DFT results

| Formula | Symmetry | Case | Method | Work function [eV] |
|---|---|---|---|---|
| V$_8$Mo$_4$Cr | C2/m, monoclinic | (100) facet, t$_{film}$ = 8.5 Å | r2SCAN+rVV10 | 3.97 |
| Mo$_3$N$_2$ | R-3m, rhombohedral | (10-11) facet, t$_{film}$ = 9.8 Å | r2SCAN+rVV10 | 4.55 |
| HfZrCN | I-4m2 | (100) surface, 4.6 Å film | r2SCAN+SOC | 2.42 |
| Ta$_5$Mo$_2$ | - | (001) thin film, ~14 Å thick ({310} of the parent cubic lattice), outermost Ta replaced by Hf | PBEsol | 3.46 |
| ZrTa5Mo6 | Immm | (001) surface, 20.4 Å film | BLYP | 3.84 |
| HfFe4Ge6 | I-42m | (001) surface, 13.0 Å film | r2SCAN | 5.15 |
| Ni5Si | Pmmn | (001) surface, 9.8 Å film | WC | 4.32 |
| Mo$_2$Si$_3$C$_5$ | Imm2, orthorhombic | (010) facet, t$_{film}$ = 22.9 Å | r2SCAN+SOC | 5.17 |
| Sc$_2$ZrN$_3$ | - | (001) thin film, ~10 Å thick ({110} of the parent cubic lattice), outermost Sc replaced by Y | HISS | 3.11 |
| AuNi$_3$Sn$_3$ | Cm, monoclinic | (010) facet, t$_{film}$ = 6.0 Å | r2SCAN+rVV10 | 4.64 |
| PtAg | - | (110) thin film, ~8 Å thick ({100} of the parent cubic lattice), outermost Ag replaced by Cu | BEEF-vdW | 5.19 |
| TiW$_2$ | I4/mmm, tetragonal | (001) facet, t$_{film}$ = 4.7 Å | MVS | 3.51 |
| Ta5W2 | R-3m | (0001) surface, 6.5 Å film | HSE06 | 3.65 |
| BaIrRhSi$_2$ | I-4m2, tetragonal | (100) facet, t$_{film}$ = 4.1 Å | PBEsol | 4.44 |
| Cu$_5$GaAl$_2$ | I4/mmm, tetragonal | (100) facet, t$_{film}$ = 6.3 Å | r2SCAN | 4.66 |
| Cu3InSe4 | I-42m | (100) surface, 11.2 Å film | PBEsol | 5.01 |